DFT results

Compound, Symmetry, Case, Method, Remark, Result
IrPd3Yb2, R-3m, -, r2SCAN-L, -, density of states within about 0.4 eV of the Fermi level 0.505 states/eV per atom
Co2NiGe2(11-20) surface, P-6m2, film thickness 3.9 Å, PBEsol, not the ground state, work function 4.77 eV
AgPtSc, P21/m, -, r²SCAN, -, lattice constant a 4.520 Å; lattice constant b 5.460 Å; lattice constant c 4.915 Å; density 10.73 g/cm³; mean distance to the nearest neighbour 2.744 Å; mean distance from Sc to its 11 nearest neighbours 2.945 Å
Pd2RuSc3, P4/mmm, -, PBEsol, -, bulk modulus 134 GPa
InAlSe3, -, "neutral Se vacancy (next to 1 Al) in a sheet, 45-atom cell", HISS, -, theoretical widest gap near the Fermi level 2.540 eV; theoretical gap between filled and empty levels 2.540 eV
FeMnSc2CGe2(010) surface, Cm, film thickness 5.5 Å, PBEsol, -, magnetic moment 0.37 μB per atom
InSeF, C2/m, "ultrathin sheet, layer count 2", rev-vdW-DF2, -, ionization energy 6.32 eV
Sc6P2S3O, P-1, "Se substituting for P, 1 in 6", SOGGA11, doubtful: it includes the strain energy of another functional's geometry, substitution energy 0.26 eV
WTe2, P-6m2, "ultrathin sheet, layer count 3", r2SCAN+rVV10, -, ionization energy 4.84 eV
Ga2La6NO, Fm-3m, "neutral gallium vacancy, 30-atom cell, μ_i = μ_i(pure element)", r²SCAN, -, formation energy 3.47 eV
Re4YSi2(001) surface, P42/mnm, film thickness 10.3 Å, PBEsol, -, surface energy 3.01 J/m²
ordered Hf0.5Zr0.5Ga(001) surface, I-4m2, film thickness 10.1 Å, PBEsol, -, density of states within about 0.2 eV of the Fermi level 0.460 states/eV per atom
HgK2Cs2As2, R-3m, "neutral cesium vacancy, periodic cell with 28 atoms", r²SCAN, -, mean outward shift of the defect site's first shell of neighbours -0.126 Å; largest shift of a host atom 0.335 Å
anatase TiO2(101) surface, I41/amd, film thickness 3.5 Å, HSE06, -, mean distance to the nearest neighbour 1.819 Å; distance between the film's outermost nuclei 2.397 Å; shortest distance between two atoms 1.746 Å
Cs2InBiI6, R-3, "(10-10) surface, 5.1 Å film", PBEsol, -, ionization energy 4.94 eV
InCdLiTeSe2, P1, -, HSE06, -, mean distance from Te to its 4 nearest neighbours 2.815 Å
YCu4Zn2, I4/mmm, "(100) surface, 6.4 Å film", PET-OMAD-S (machine-learned potential), -, surface energy 1.60 J/m²
CoFeSb4(110) surface, P2/m, film thickness 11.2 Å, HSEsol, -, density of states within about 0.2 eV of the Fermi level 0.105 states/eV per atom; spin polarisation near the Fermi level 37.70 %; largest spin moment on one atom 2.483 μB
Mo4WNb(010) surface, Cmm2, film thickness 4.5 Å, PBEsol, -, surface energy 3.00 J/m²
TiPdP, -, "(001) film, about 11 Å thick (on the ordered crystal's own axes), with V for the outermost Ti", r²SCAN, doubtful, work function 4.38 eV
CrTi3Te8, R-3m, "neutral chromium-on-titanium antisite defect, periodic cell with 24 atoms", rVV10, -, mean outward shift of the defect site's first shell of neighbours -0.046 Å; largest shift of a host atom 0.051 Å
WFeO4Cl, P4/nmm, "ultrathin sheet, 1-layer-thick film", HSE06, not the ground state, theoretical band gap 3.35 eV
Ag4Pd2Ca, I4/mmm, "neutral silver self-interstitial, periodic cell with 28 atoms", LDA, -, density of states within about 0.4 eV of the Fermi level 0.353 states/eV per atom
PdTiTe4, P-3m1, "zirconium replacing titanium, 1 out of 4", rVV10, -, density of states within about 0.4 eV of the Fermi level 0.659 states/eV per atom